Simulation summary

compound; space group; functional; result
HfTiZn4Al6; No. 121; r²SCAN; "mass density 5.365 g/cm^3; average nearest-neighbor distance 2.594 angstrom; unit-cell parameter a 5.549 angstrom; lattice parameter c 13.06 angstrom; avg. NN distance at the Zn site (9 neighbors) 2.732 angstrom"
Nb5Ta4Co; No. 123; r²SCAN; "mass density 12.02 g/cm^3; average nearest-neighbor distance 2.799 angstrom; unit-cell parameter a 3.254 angstrom; lattice parameter c 16.27 angstrom; average first-shell bond length around the Ta site 2.955 angstrom"
Ag3Au3Sn2; No. 160; r²SCAN; "mass density 12.41 g/cm^3; average nearest-neighbor distance 2.874 angstrom; unit-cell parameter a 4.766 angstrom; lattice parameter c 23.50 angstrom; average first-shell bond length around the Au site 3.072 angstrom"
CoCuAs; No. 129; r²SCAN; "mass density 8.345 g/cm^3; average nearest-neighbor distance 2.369 angstrom; unit-cell parameter a 3.742 angstrom; lattice parameter c 5.611 angstrom; average first-shell bond length around the Cu site 2.399 angstrom"
CsSbSeTe; No. 160; HSE; "mass density 5.348 g/cm^3; average nearest-neighbor distance 3.123 angstrom; unit-cell parameter a 4.376 angstrom; lattice parameter c 25.91 angstrom; avg. NN distance at the Cs site (6 neighbors) 3.705 angstrom"
GeSnSSe; Pmm2; r²SCAN+rVV10; "mass density 5.398 g/cm^3; average nearest-neighbor distance 2.535 angstrom; unit-cell parameter a 4.043 angstrom; b lattice parameter 4.063 angstrom; lattice parameter c 11.32 angstrom; avg. NN distance at the Ge site (5 neighbors) 2.774 angstrom"
Cu2ZnTiS2Se2; No. 5; r²SCAN; "mass density 4.724 g/cm^3; average nearest-neighbor distance 2.321 angstrom"
Pb2SO; Pmma; r²SCAN; "mass density 8.830 g/cm^3; average nearest-neighbor distance 2.691 angstrom; unit-cell parameter a 6.823 angstrom; b lattice parameter 3.867 angstrom; lattice parameter c 6.593 angstrom; avg. NN distance at the Pb site (6 neighbors) 2.802 angstrom"